Computed values

PBEsol gives VNaBr6 in F-43m, no. 216 an atomic volume of 31 Å^3/atom.
r2SCAN gives MgV2P2O10 in C2/m (+1% uniaxial strain along [010]) a largest atomic spin magnetic moment of 1.045 μB, an elastic strain energy of 0.857 meV atom⁻¹ and a uniaxial stress σ (positive in tension) of 2.733 GPa.